Simulation summary

Al/Co-terminated CoAl(110) with C in a subsurface interstitial position (1.5 carbon atoms per nm², in the most stable of the sites lying up to 2.15 Å under the surface) was studied in rev-vdW-DF2, where its height h of C above the top atoms of the bare surface equals -0.90 Å, its C–Co nearest-neighbour distance equals 1.85 Å, its C–Al nearest-neighbour distance equals 1.99 Å and its Bader charge of the carbon atom equals -1.51 e.

interstitial carbon just below the silicon-terminated (110) surface of Mo3Si (1.5 C atoms/nm², lowest-energy site 2.15–4.3 Å below the surface) was studied in rev-vdW-DF2, where its height h of C above the top atoms of the bare surface equals -3.89 Å, its C–Si nearest-neighbour distance equals 1.77 Å, its C–Mo nearest-neighbour distance equals 1.95 Å and its Bader charge of the carbon atom equals -1.76 e.

C in place of one Ti atom 2.2 Å below the TiN(100) surface (C relaxes off the site) was studied in rev-vdW-DF2 (remark: metastable, as a structure with a displaced host atom lies over 1 eV lower), where its height h of C above the top atoms of the bare surface equals -1.60 Å, its C displacement from the ideal lattice site equals 0.95 Å, its C–N nearest-neighbour distance equals 1.38 Å, its Bader charge of the carbon atom equals 1.05 e and its max. host atom displacement equals 0.40 Å.

the C in-diffusion saddle point for the Si termination of CoSi2(111) (between the most favorable on-surface site and the most favorable site in the first 2.58 Å below the surface, 2.0 C atoms/nm²) was studied in rev-vdW-DF2, where its height h of C above the top atoms of the bare surface equals 0.09 Å, its C–Si nearest-neighbour distance equals 1.82 Å, its C–Co nearest-neighbour distance equals 1.88 Å and its Bader charge of the carbon atom equals -1.77 e.